Simulation summary

compound & symmetry & case & theory & remark & result \\
\hline
BaPt3Ni2 & P6/mmm & neutral Ba vacancy, 36-atom cell & SOGGA11 & - & average DOS within approximately ±0.4 eV of the Fermi level 1.343 states/eV per atom \\
Ag9Al2Sn & P4/mmm, No. 123 & neutral Ag vacancy (site 2 of 4), supercell of 24 atoms & r²SCAN+SOC & - & average DOS within approximately ±0.4 eV of the Fermi level 0.307 states/eV per atom \\
Pb2CdSeTe2 (110) surface & C2/m, No. 12 & 12.5 Å thick film & TPSS & - & E_vac − E_VBM 4.8 eV \\
Sr2Pd6BSi & C2/m, No. 12 & neutral interstitial H, vs. pure elements, 30 atoms/cell & BEEF-vdW & doubtful: it includes the strain energy of another functional's geometry & formation energy 0.5 eV \\